First-principles data

full-Heusler Co<sub>2</sub>MnGa, at a pressure of 12 GPa
functional: TPSS
density of states within about 0.2 eV of the Fermi energy: 0.481 states/eV per atom
mean magnitude of the group velocity on the Fermi surface: 2.195 10⁵ m/s
spin polarisation of the electronic states near the Fermi level: 79.39 %
largest atomic spin magnetic moment: 2.568 μ_B
experiment: Co2MnGa (L21, Fm-3m) at ambient pressure: ordered moment 3 μB (for Mn)

Ir<sub>4</sub>CdAlB<sub>4</sub> (space group C2/m)
functional: vdW-DF2
density of states within about 0.2 eV of the Fermi energy: 0.234 states/eV per atom

NbReS<sub>2</sub>Se<sub>2</sub> (space group R3m), +2% (0001) biaxial strain
functional: revTPSS
remark: doubtful: the average over energy may be far from the value at the Fermi level itself, and can even change the other way
density of states within about 0.2 eV of the Fermi energy: 0.644 states/eV per atom

TlP (space group Pm-3m)
functional: DFT-LDA
density of states within about 0.2 eV of the Fermi energy: 0.609 states/eV per atom

Ti<sub>2</sub>PdZn (space group P4/mmm)
functional: SCAN
density of states within about 0.2 eV of the Fermi energy: 0.955 states/eV per atom
mean magnitude of the group velocity on the Fermi surface: 2.971 10⁵ m/s

ZrCuGa2 (space group P4/nmm), on the lattice of ZrCuSi2
functional: GGA-PBE
density of states within about 0.2 eV of the Fermi energy: 0.513 states/eV per atom

Y<sub>2</sub>BiP<sub>3</sub> (space group P-6m2)
functional: r²SCAN
remark: doubtful
density of states within about 0.2 eV of the Fermi energy: 0.099 states/eV per atom

Nb<sub>3</sub>MoN<sub>4</sub> (space group Pmm2), +4.5% uniaxial deformation along [010]
functional: optB88-vdW
density of states within about 0.2 eV of the Fermi energy: 0.313 states/eV per atom

Sn<sub>2</sub>GePb<sub>5</sub> (space group Pmm2), +1% (001) biaxial strain
functional: GGA-PBEsol
density of states within about 0.2 eV of the Fermi energy: 0.217 states/eV per atom
strain energy: 0.842 meV per atom
average in-plane normal stress (+ tensile, − compressive): 0.372 GPa

ScHfCu<sub>2</sub> (space group P4/mmm), +0.5% uniaxial deformation along [100]
functional: GGA-PBEsol
density of states within about 0.2 eV of the Fermi energy: 1.120 states/eV per atom
strain energy: 0.043 meV per atom
longitudinal stress in uniaxial tension (+) or compression (−): 0.227 GPa

RuIr (space group Pm-3m)
functional: WC
density of states within about 0.2 eV of the Fermi energy: 1.927 states/eV per atom
mean magnitude of the group velocity on the Fermi surface: 3.126 10⁵ m/s
spin polarisation of the electronic states near the Fermi level: 9.05 %
largest atomic spin magnetic moment: 0.504 μ_B

CsCl-type RuAl, -1% (001) biaxial strain
functional: revPBE
density of states within about 0.2 eV of the Fermi energy: 0.778 states/eV per atom
mean magnitude of the group velocity on the Fermi surface: 5.617 10⁵ m/s

Ti2TaMo3 (space group Cmmm)
functional: r²SCAN
density of states within about 0.2 eV of the Fermi energy: 1.013 states/eV per atom

ZrTiS<sub>2</sub>Se<sub>2</sub> (space group Pm), +1.2% (100) biaxial strain
functional: GGA-PBEsol
remark: doubtful
density of states within about 0.2 eV of the Fermi energy: 0.132 states/eV per atom

NbMoN2 (space group P3m1), +2.25% shear strain between [1-100] and [0001]
functional: GGA-PBE
density of states within about 0.2 eV of the Fermi energy: 0.337 states/eV per atom
strain energy: 3.735 meV per atom
shear stress: 5.043 GPa

TaNbC (space group P3m1), +3% (10-10) biaxial strain
functional: GGA-PBEsol
remark: doubtful: the k-mesh, or the interpolation on it, may be too coarse
density of states within about 0.2 eV of the Fermi energy: 0.322 states/eV per atom

TaWMoS6 (space group P3m1), +0.75% biaxial strain in the (0001) plane
functional: r2SCAN+D3(BJ)
density of states within about 0.2 eV of the Fermi energy: 0.257 states/eV per atom
strain energy: 1.909 meV per atom
average in-plane normal stress (+ tensile, − compressive): 2.168 GPa

Fe<sub>2</sub>PI (space group P-6m2)
functional: GGA-PBE
density of states within about 0.2 eV of the Fermi energy: 0.873 states/eV per atom
mean magnitude of the group velocity on the Fermi surface: 2.253 10⁵ m/s
spin polarisation of the electronic states near the Fermi level: -44.37 %
largest atomic spin magnetic moment: 1.845 μ_B

NbP (space group P6<sub>3</sub>mc)
functional: WC
remark: doubtful
density of states within about 0.2 eV of the Fermi energy: 0.420 states/eV per atom

SnBi (space group I-4m2)
functional: GGA-PBEsol
density of states within about 0.2 eV of the Fermi energy: 0.541 states/eV per atom
mean magnitude of the group velocity on the Fermi surface: 10.53 10⁵ m/s

TiP (space group Fm-3m)
functional: GGA-PBEsol
density of states within about 0.2 eV of the Fermi energy: 0.625 states/eV per atom
mean magnitude of the group velocity on the Fermi surface: 5.241 10⁵ m/s
G<sub>Hill</sub>: 88.57 GPa
E<sub>VRH</sub>: 221.5 GPa
C11: 361.4 GPa
C12: 40.99 GPa

ScHfFe<sub>4</sub> (space group F-43m), +3% (110) biaxial strain
functional: GGA-PBE
density of states within about 0.2 eV of the Fermi energy: 0.629 states/eV per atom
spin polarisation of the electronic states near the Fermi level: 10.19 %
largest atomic spin magnetic moment: 1.843 μ_B

CaAu<sub>2</sub>Si<sub>2</sub> (space group I4/mmm), at a pressure of 6 GPa
functional: BLYP
density of states within about 0.2 eV of the Fermi energy: 0.251 states/eV per atom

RuCoSi4 (space group R-3m)
functional: optB86b-vdW
density of states within about 0.2 eV of the Fermi energy: 0.323 states/eV per atom

Pb2RuSnO6 (space group I4/m)
functional: GGA-PBEsol
density of states within about 0.2 eV of the Fermi energy: 0.453 states/eV per atom
spin polarisation of the electronic states near the Fermi level: -87.94 %
largest atomic spin magnetic moment: 1.312 μ_B

Au4InAg (space group R3), +2% biaxial strain in the (0001) plane, other dimensions held
functional: GGA-PBEsol
density of states within about 0.2 eV of the Fermi energy: 0.320 states/eV per atom
average in-plane normal stress (+ tensile, − compressive): 5.589 GPa

CSi<sub>2</sub> (space group P-3m1)
functional: SCAN
density of states within about 0.2 eV of the Fermi energy: 0.198 states/eV per atom

CuZnSe2 (space group R3m), +2% biaxial strain in the (0001) plane
functional: LAK
density of states within about 0.2 eV of the Fermi energy: 0.525 states/eV per atom
mean magnitude of the group velocity on the Fermi surface: 4.232 10⁵ m/s

TiGeSi (space group C2/c)
functional: r²SCAN
density of states within about 0.2 eV of the Fermi energy: 0.338 states/eV per atom

Hf<sub>2</sub>Ti<sub>3</sub>N<sub>5</sub> (space group C2/m)
functional: GGA-PBE
density of states within about 0.2 eV of the Fermi energy: 0.398 states/eV per atom

NbMoRh<sub>6</sub> (space group P-6m2)
functional: WC
density of states within about 0.2 eV of the Fermi energy: 0.724 states/eV per atom

FeCo<sub>2</sub>Pd (space group P4/mmm)
functional: GGA-PBEsol
density of states within about 0.2 eV of the Fermi energy: 0.918 states/eV per atom
mean magnitude of the group velocity on the Fermi surface: 3.418 10⁵ m/s
spin polarisation of the electronic states near the Fermi level: -65.36 %
largest atomic spin magnetic moment: 2.765 μ_B
Drude plasma energy ħω_p averaged over directions: 6.247 eV
in-plane Drude plasma frequency: 6.206 eV